Computed values

r²SCAN with HSE06 band edges predicts that antisite barium on the tellurium sublattice (Ba_Te) in Ba2 O9 P2 Te1 in P-1, No. 2 (in the growth that favours it most) has a formation energy for EF in the middle of the band gap of 0.95 eV.
r²SCAN with HSE06 band edges predicts that a tungsten monovacancy (V_W) in copper indium tungsten oxide (CuInW2O8) in C2/c, No. 15 (in the growth that favours it most) (remark: further charges may be stable) has a formation energy for EF in the middle of the band gap of 1.90 eV.
r²SCAN with HSE06 band edges gives a tungsten-on-niobium substitution (W_Nb) in copper niobium oxide (CuNb3O8) in P21/c, No. 14 (site 4e at 0.25 0.75 0.42, in the growth that favours it most) (remark: further charges may be stable) a formation energy for EF in the middle of the band gap of 0.86 eV.
r²SCAN with HSE06 band edges predicts that antisite oxygen on the nitrogen sublattice (O_N) in Hf2 N2 O1 in P1, No. 1 (site 1a at 0.98 0.2 0.92, in the growth that favours it most) (remark: further charges may be stable) has a formation energy for EF in the middle of the band gap of -0.42 eV.
r²SCAN with HSE06 band edges gives a lanthanum-on-barium substitution (La_Ba) in Ba4 Nb2 O12 Te1 in R3m, No. 160 (site 3a at 0 0 0, in the growth that favours it most) (remark: further charges may be stable) a formation energy for EF in the middle of the band gap of 0.11 eV.
r²SCAN with HSE06 band edges predicts that a native zinc interstitial (Zn_i) in B3 zinc oxide (in the growth that favours it most) (remark: further charges may be stable) has a formation energy for EF in the middle of the band gap of 0.67 eV.
r²SCAN with HSE06 band edges predicts that Li on Mg's site in Mg2GeO4 in Fd-3m (in the growth that favours it most) (remark: further charges may be stable) has a formation energy for EF in the middle of the band gap of 0.64 eV.
r²SCAN with HSE06 band edges gives a chromium-on-hafnium substitution (Cr_Hf) in calcium bismuth hafnium oxide (CaBi2HfO6) in R3, No. 146 (in the growth that favours it most) (remark: further charges may be stable) a formation energy for EF in the middle of the band gap of 0.11 eV.
r²SCAN with HSE06 band edges gives a niobium-on-tungsten substitution (Nb_W) in barium tungstate in P21/c, No. 14 (site 4e at 0.01 0.16 0.42, in the growth that favours it most) a formation energy for EF in the middle of the band gap of 0.42 eV.
r²SCAN with HSE06 band edges gives a sulfur-on-oxygen substitution (S_O) in Nb2 O15 P4 in P21, No. 4 (site 2a at 0.16 0.21 0.32, in the growth that favours it most) (remark: further charges may be stable) a formation energy for EF in the middle of the band gap of 0.25 eV.
r²SCAN with HSE06 band edges predicts that an aluminum-on-titanium substitution (Al_Ti) in pseudobrookite magnesium dititanate (in the growth that favours it most) has a formation energy for EF in the middle of the band gap of 1.03 eV.
r²SCAN with HSE06 band edges gives interstitial Ga in K2LiGaF6 in Fm-3m (in the growth that favours it most) (remark: further charges may be stable) a formation energy for EF in the middle of the band gap of 1.53 eV.
r²SCAN+rVV10 with HSE06 band edges gives a gadolinium-on-palladium substitution (Gd_Pd) in palladium thiophosphate in P-3m1, No. 164 (in the growth that favours it most) a formation energy for EF in the middle of the band gap of 1.72 eV.
r²SCAN with HSE06 band edges gives a cobalt-on-hafnium substitution (Co_Hf) in polar orthorhombic hafnium oxide in Pca21, No. 29 (in the growth that favours it most) a formation energy for EF in the middle of the band gap of 0.37 eV.
r²SCAN with HSE06 band edges gives a chlorine-on-oxygen substitution (Cl_O) in calcium zirconium oxide (Ca2Zr3O8) in C2/m, No. 12 (site 4i at 0.4 0 0.57, in the growth that favours it most) (remark: further charges may be stable) a formation energy for EF in the middle of the band gap of -0.63 eV.
r²SCAN with HSE06 band edges gives a samarium-on-sodium substitution (Sm_Na) in sodium uranium fluoride (Na2UF8) in I4/mmm, No. 139 (in the growth that favours it most) (remark: further charges may be stable) a formation energy for EF in the middle of the band gap of 0.38 eV.